DFT results

single B adatom supported on a WSe2 monolayer sheet by r²SCAN+rVV10 (remark: a lower site may have been missed; the adatom is metastable, as it's lower once it enters or rearranges the surface) -> distance to the nearest Se atom (at its lowest site) 1.93 Å, height above the clean surface's outermost atom (at its lowest site) -0.07 Å, Bader charge (at its lowest site) 0.46 e, magnitude of its Hirshfeld spin moment (at its lowest site) 0.01 μB